Simulation summary

G0W0@r²SCAN (with r²SCAN's spin-orbit coupling added) run on ordered LiGa₀.₅Al₀.₅O₂ [#166] finished: theoretical minimum direct band gap (G0W0+SOC) = 7.82 eV, smallest vertical gap minus band gap by single-shot GW including spin-orbit effects = 0.08 eV
G0W0@r²SCAN (with r²SCAN's spin-orbit coupling added) run on In₃AsSe₃ [#6] finished: theoretical minimum direct band gap (G0W0+SOC) = 1.30 eV, smallest vertical gap minus band gap by single-shot GW including spin-orbit effects = 0.00 eV
G0W0@r²SCAN (with r²SCAN's spin-orbit coupling added) run on Li₄Al₂SbTe₂I₃ [#115] finished: theoretical minimum direct band gap (G0W0+SOC) = 2.70 eV, smallest vertical gap minus band gap by single-shot GW including spin-orbit effects = 0.00 eV
G0W0@r²SCAN (with r²SCAN's spin-orbit coupling added) run on RaSnO₃ [#221] finished: theoretical minimum direct band gap (G0W0+SOC) = 2.43 eV, smallest vertical gap minus band gap by single-shot GW including spin-orbit effects = 0.05 eV
G0W0@r²SCAN (with r²SCAN's spin-orbit coupling added) run on In₃SbSe₃ [#6] finished: theoretical minimum direct band gap (G0W0+SOC) = 1.19 eV, smallest vertical gap minus band gap by single-shot GW including spin-orbit effects = 0.00 eV
G0W0@r²SCAN run on SiC [#58] finished: theoretical minimum direct band gap (G0W0+SOC) = 4.12 eV, smallest vertical gap minus band gap by single-shot GW including spin-orbit effects = 0.51 eV
G0W0@r²SCAN (with r²SCAN's spin-orbit coupling added) run on MoTeF₁₂ [#11] finished: theoretical minimum direct band gap (G0W0+SOC) = 8.13 eV, smallest vertical gap minus band gap by single-shot GW including spin-orbit effects = 0.00 eV
G0W0@r²SCAN (with r²SCAN's spin-orbit coupling added) run on ordered Mg₀.₅Cd₀.₅As₂ [#17] finished: theoretical minimum direct band gap (G0W0+SOC) = 1.60 eV, smallest vertical gap minus band gap by single-shot GW including spin-orbit effects = 0.00 eV
G0W0@r²SCAN (with r²SCAN's spin-orbit coupling added) run on K₂Sr₈Te₉ [#166] finished: theoretical minimum direct band gap (G0W0+SOC) = 3.26 eV, smallest vertical gap minus band gap by single-shot GW including spin-orbit effects = 0.17 eV